Simulation summary

According to DD-PBE0, a single O2 molecule in an interstitial position in amorphous InGaZnO4 (at a site beside a void where it rests at charge 0 as a triplet O2 molecule, with O bonded to In at 2.62 Å, and O bonded to no metal) (remark: a learned potential made the glass; not checked against measurements, and a related check on crystals missed; one site in one model) has a transition level below conduction band (0/-1) of 1.05 eV.